DFT results

Zn5Sr [P6/mmm], r2SCAN-relaxed structure | r2SCAN with spin–orbit coupling | ballistic-limit conductance per cross-sectional area, current crossing the (0001) plane 0.587 ×10¹⁵ S/m² | ballistic-limit conductance per cross-sectional area, current crossing the (10-10) plane 0.535 ×10¹⁵ S/m² | ballistic-limit conductance per cross-sectional area, current crossing the (11-20) plane 0.562 ×10¹⁵ S/m² | ballistic-limit conductance per cross-sectional area, current crossing the (10-11) plane 0.642 ×10¹⁵ S/m²